Formula; System; Theory; Remark; Result
Ni(NO)/NiAl(100) (Al-terminated); -; rev-vdW-DF2; some starts fell apart, so it may be short-lived; "smallest bond length between Ni of the adsorbate and Al of the surface 2.36 Å; shortest Ni_ads–Ni_surf distance 2.66 Å; r(Ni–N) within the adsorbate 1.66 Å; r(N–O) within the adsorbate 1.17 Å"
Ni(iPr-amd) adsorbed on Al-terminated Ni2Al3(10-11); iPr-amd: N,N'-diisopropylacetamidinate; rev-vdW-DF2; -; "smallest bond length between Ni of the adsorbate and Al of the surface 2.35 Å; smallest bond length between N of the adsorbate and Al of the surface 1.98 Å; length of the longest C-C bond within the adsorbed species 1.53 Å; longest C-N bond length in the adsorbate 1.51 Å; r(Ni–N) within the adsorbate 2.18 Å"